According to HSE06 hybrid DFT, Sn$_4$SO$_7$ in No. 146 has a computed smallest direct gap of 1.653 eV and an optical transition energy (median) of 8.199 eV.
At the DFT (PBEsol) level, monoclinic Ti2NbSiGe5 in C2, no. 5 (under 2 GPa pressure) shows a N(E) within ~0.2 eV of E$_F$ of 0.327 states/eV per atom.
According to MACE-MPA-0 (machine-learned potential), Sc2InS in R-3m has a mean atomic volume of 21 A^3/atom.
According to CHGNet 0.3.0 (machine-learned potential), NaLiMgZrSe4 in P2/m has a mean atomic volume of 23 A^3/atom.
At the HSE06+D3 level, C6H18Si2Se in C2/c shows an average distance from the Se site to its 2 nearest neighbors of 2.298 angstrom.
At the SOGGA level, Sr$_2$SiGeH$_{12}$ in No. 166 ((0001) biaxial strain, ε = -1.2%) shows a conduction-band effective mass of 0.29 m_0.
At the MACE-MPA-0 (machine-learned potential) level, MgSiO$_3$ in No. 14 ((100) biaxial strain, ε = +3%) shows an E$_{strain}$ of 6.205 meV/atom and an avg. in-plane stress (+ = tension) of 3.415 GPa.
At the rev-vdW-DF2 level, AuGaCl4 in P-1 shows a mean atomic volume of 28 A^3/atom.